Computed values

Q: What does SCAN give for GeSiC3 (R-3m, rhombohedral) (remark: doubtful: it includes the strain energy of another functional's geometry)?
A: The ΔHf is 0.45 eV/atom.

Q: What does PBEsol give for InAl3PAs3 (Pmm2, orthorhombic) (uniaxial [010] strain of -3%, laterally clamped)?
A: The total energy per atom referenced to zero strain is 8.857 meV atom⁻¹ and the σ_uniaxial (tensile > 0) is -4.128 GPa.

Q: What does r2SCAN give for Al4SnO8 (C2/m, monoclinic)?
A: The atomic volume is 10.6 Å³ per atom.

Task: estimate the r²SCAN+D4 result for BaSrO4 (Cmmm) (+1% biaxial strain in the (100) plane).
Answer: static k value 19.4

Task: estimate the vdW-DF-cx result for CrMo2Fe6Si3 (Immm) (remark: doubtful: it includes the strain energy of another functional's geometry).
Answer: ΔHf -0.22 eV/atom

Task: estimate the PBEsol result for rhombohedral perovskite LAO (uniaxially strained by +1% along [11-20]).
Answer: total energy per atom referenced to zero strain 0.621 meV atom⁻¹ and σ_uniaxial (tensile > 0) 2.599 GPa

Q: What does r2SCAN give for Ti4Ta4CrMo (P-1, triclinic) (-3.6% biaxial strain parallel to (001))?
A: The density of states N(E) averaged over approximately EF ± 0.2 eV is 1.207 states/eV per atom, the total energy per atom referenced to zero strain is 38.28 meV atom⁻¹ and the average in-plane stress (tensile positive) is -10.22 GPa.

Task: estimate the OFR2 result for Cs2RhClBr5 (I4mm).
Answer: atomic volume 31.4 Å³ per atom